Computed values

Q: What does r2SCAN give for the (010) surface of Sc4BBr3Cl2 (C2/m) (7.2 Å film)?
A: The average nearest-neighbor distance is 2.424 Å, the extent of the slab's atomic coordinates along the surface normal is 6.040 Å and the smallest interatomic separation is 2.193 Å.

Q: What does r2SCAN give for the (001) surface of CoVO4 (C2/m) (5.9 Å film)?
A: The average nearest-neighbor distance is 1.763 Å, the extent of the slab's atomic coordinates along the surface normal is 4.635 Å and the smallest interatomic separation is 1.621 Å.

Q: What does HSE06 give for a (100)-oriented surface of tetragonal Ca4ZnO5 (calcium zinc oxide) (#79) (11.0 Å slab)?
A: The average nearest-neighbor distance is 2.187 Å, the extent of the slab's atomic coordinates along the surface normal is 10.44 Å and the smallest interatomic separation is 1.976 Å.

Q: What does r2SCAN give for the (110) surface of Pt4Ag (I4/m) (13.3 Å film)?
A: The average nearest-neighbor distance is 2.691 Å, the extent of the slab's atomic coordinates along the surface normal is 12.14 Å and the smallest interatomic separation is 2.633 Å.

Q: What does r2SCAN+D3(BJ) give for an isolated sheet of rhombohedral BiSb2Te4 (#166) (1L)?
A: The average nearest-neighbor distance is 3.056 Å, the separation of the outermost nuclei along the surface normal is 10.65 Å and the lattice parameter a is 4.457 Å.

Task: estimate the r2SCAN result for a (11-20)-oriented surface of rhombohedral Sc2TeS (#160) (5.6 Å slab).
Answer: average nearest-neighbor distance 2.586 Å, extent of the slab's atomic coordinates along the surface normal 4.612 Å and smallest interatomic separation 2.467 Å

Q: What does r2SCAN give for a (110)-oriented surface of tetragonal Ti-Zn-Al compound Ti3ZnAl2 (#123) (7.9 Å slab)?
A: The average nearest-neighbor distance is 2.745 Å, the extent of the slab's atomic coordinates along the surface normal is 5.933 Å and the smallest interatomic separation is 2.690 Å.

Task: estimate the r2SCAN result for a (100)-oriented surface of tetragonal Zr-Au compound ZrAu2 (#139) (8.9 Å slab).
Answer: average nearest-neighbor distance 2.808 Å, extent of the slab's atomic coordinates along the surface normal 7.066 Å and smallest interatomic separation 2.762 Å

Task: estimate the r2SCAN result for the (110) surface of ZrPd5In4 (P4/mmm) (7.1 Å film).
Answer: average nearest-neighbor distance 2.770 Å, extent of the slab's atomic coordinates along the surface normal 5.107 Å and smallest interatomic separation 2.692 Å

Q: What does HSE06 give for a (010)-oriented surface of monoclinic BaCoTaO5 (barium cobalt tantalum oxide) (#15) (9.5 Å slab)?
A: The average nearest-neighbor distance is 1.886 Å, the extent of the slab's atomic coordinates along the surface normal is 8.469 Å and the smallest interatomic separation is 1.733 Å.

Task: estimate the r2SCAN result for a (110)-oriented surface of tetragonal Hf2Pt2InSb (hafnium platinum indium antimonide) (#122) (4.5 Å slab).
Answer: average nearest-neighbor distance 2.625 Å, extent of the slab's atomic coordinates along the surface normal 2.828 Å and smallest interatomic separation 2.520 Å

Task: estimate the HSE06 result for the (11-20) surface of KTlO2 (R-3m) (5.2 Å film).
Answer: average nearest-neighbor distance 2.221 Å, extent of the slab's atomic coordinates along the surface normal 3.901 Å and smallest interatomic separation 2.000 Å

Task: estimate the r2SCAN result for a (100)-oriented surface of tetragonal LaCoSi3 (lanthanum cobalt silicide) (#107) (6.2 Å slab).
Answer: average nearest-neighbor distance 2.431 Å, extent of the slab's atomic coordinates along the surface normal 4.215 Å and smallest interatomic separation 2.196 Å

Q: What does r2SCAN give for a (0001)-oriented surface of rhombohedral Ca-Mg-Zn compound Ca2Mg4Zn (#166) (7.4 Å slab)?
A: The average nearest-neighbor distance is 2.939 Å, the extent of the slab's atomic coordinates along the surface normal is 5.387 Å and the smallest interatomic separation is 2.694 Å.

Task: estimate the PBEsol result for a (010)-oriented film of Sc6SiSe5 (parent-cubic {110} orientation, thickness of about 12 Å, with replacement of the outermost scandium by iron).
Answer: average nearest-neighbor distance 2.494 Å, separation of the outermost nuclei along the surface normal 9.671 Å and nearest-neighbour distance from a substitution site to the rest of the slab 2.231 Å

Task: estimate the r2SCAN+D3(BJ) result for a sheet of Pd5BiSe2 (I4/mmm) (1 layer).
Answer: average nearest-neighbor distance 2.572 Å, separation of the outermost nuclei along the surface normal 6.739 Å and lattice parameter a 4.123 Å